Calculated properties

| Crystal | Space group | Case | Functional | Result |
|---|---|---|---|---|
| CuAgPb2N2O2 | #6 | - | PBEsol+D3(BJ) | density of states within about 0.2 eV of the Fermi energy 0.206 states/eV per atom |
| AgAu2TeSe3I | #8 | ε_[001] = +1.5%, uniaxial | GGA-PBEsol | strain-induced change in total energy 0.111 meV/atom; stress along the uniaxial loading direction (positive for tension) 0.091 GPa |